Formula & Symmetry & Case & Functional & Remark & D(E) averaged from about 0.4 eV below to about 0.4 eV above EF [states/eV per atom] \\
\hline
Sr2Zn3Ga4Ge & P-4m2, tetragonal & neutral germanium-on-zinc antisite (Ge_Zn) (5-fold site), 30-atom cell & r2SCAN & - & 0.288 \\
MoRuAl & I4mm, tetragonal & mercury atom occupying an aluminum lattice site (Hg_Al), 1 in 9 & HSE06 & doubtful: this method may have relaxed the cell to another structure than the given one & 0.378 \\
Mg2RhGa & P63/mmc & neutral Ga-on-Rh antisite, 32-atom cell & rev-vdW-DF2 & - & 0.414 \\
TiIrGa5 & P4/mmm, tetragonal & silicon atom occupying a gallium lattice site (Si_Ga) (11-fold site), 20% Si & optPBE-vdW & - & 0.508 \\